Ba3InP4W [C2/c, #15] | r²SCAN | magnetic moment per atom 0.00 Bohr magnetons per atom
CPm3Tl [Pm-3m, #221], (210) surface plane | r2SCAN+rVV10 | E_surf 1.36 J m-2
BeOs3Si2Zr3 [P-62m, #189] | r²SCAN | volume 15.2 A^3/atom
NiPdSi [P4/nmm] | r²SCAN | magnetic moment per atom 0.00 Bohr magnetons per atom
TeO2 [Pbcn] | r2SCAN+D4 | ΔEf -1.07 eV atom⁻¹; vs experimental value: TeO2 (P41212): formation enthalpy = -322.4 kJ/mol (298 K)
N5TaY2Zn2 [Pm, #6] | r²SCAN | calculated density 7.01 g/cm^3 | energy above the lowest-energy combination of other phases 52 meV atom⁻¹ | energy of cohesion 5.45 eV atom⁻¹
BiNi3S2Tl [R-3m, #166] | r²SCAN | volume 17.5 A^3/atom
Na3Nb4O24Sr5V4 [C2, #5], (11-2) surface plane | r²SCAN | E_surf 1.18 J m-2